DFT results

Q: What does r2SCAN give for SrScGa4 (space group P6/mmm)?
A: The unscreened plasma energy of the conduction electrons is 3.48 eV, the minimum principal-axis bare plasma energy ħω_p,min is 1.46 eV, the lowest plasmon energy ħω_pl is 13.09 eV, the −Re(ε)/Im(ε) at a wavelength of 633 nm is 0.04, the solar energy absorption of an opaque layer is 50 % and the luminous transmittance of a 10 nm thick film is 35 %.

Task: estimate the r2SCAN result for Fe₃Sr₂O₃S₂ (space group Pbam).
Answer: bandgap pressure coefficient αP -26.0 meV/GPa, theoretical band gap volume deformation potential 2.29 eV, theoretical volume deformation potential of the minimum direct band gap 2.16 eV, logarithmic volume derivative of the magnetic moment 0.09 and bulk modulus of elasticity 87.9 GPa

Task: estimate the r2SCAN result for PdErAs (space group Pnma).
Answer: D(EF) 0.015 per eV per atom

Task: estimate the r2SCAN result for ordered Mg₀.₆₂₅Zn₀.₃₇₅ (space group I4/mmm).
Answer: atomic volume 19 A^3/atom

Task: estimate the r2SCAN result for Cu₃Pd₄Fe (space group C2/m).
Answer: magnetization M 0.5 μB/atom

Task: estimate the r2SCAN+U result for Mo₂P₄O₁₅ (space group P2₁).
Answer: atomic volume 14 A^3/atom

Task: estimate the r2SCAN result for AlCr₆Si (space group Pm3̄).
Answer: largest magnetic moment from the spin density integrated over an atomic sphere 1.82 Bohr magnetons

Q: What does r2SCAN give for AuNiCa (space group Imma)?
A: The unscreened plasma energy of the conduction electrons is 3.47 eV, the minimum principal-axis bare plasma energy ħω_p,min is 3.20 eV, the lowest plasmon energy ħω_pl is 9.39 eV, the −Re(ε)/Im(ε) at a wavelength of 633 nm is 0.47, the solar energy absorption of an opaque layer is 35 % and the luminous transmittance of a 10 nm thick film is 28 %.

Q: What does r2SCAN+rVV10 give for Sn₄AsTe₃ (space group P4/mmm)?
A: The resistivity–mean free path product along the worst axis is 48.7 ×10⁻¹⁶ Ω m².

Q: What does HSE06 give for Ti₄CaO₈ (space group C2/m)?
A: The largest unsigned sphere-projected magnetic moment among titanium sites is 0.69 Bohr magnetons.

Task: estimate the r2SCAN+rVV10 result for Cu₂KCs₂Cl₆ (space group C2/m).
Answer: magnetization 0.034 T and degree of spin polarisation at the Fermi energy -100 %

Q: What does r2SCAN give for Zn₉Ir₂Y₃ (space group Immm)?
A: The width of the hyperbolic frequency range is 0.00 eV and the average interband ε₂ between 800 and 2500 nm is 46.